First-principles data

Calculations on the (11-20) surface of Eu2H3Br in P-3m1 (5.9 Å film) with HSE yield an ionization energy of 2.8 eV.
With HSE, we obtain for Sn at the Si position (SnSi) in ilmenite-type ZnSiO3 (x_Sn = 12.5%) a lattice constant a of 4.819 Å, a lattice constant c of 13.87 Å, a mean distance from the doped site to its 6 nearest neighbours of 2.021 Å and a change in volume per atom of 3.635 %.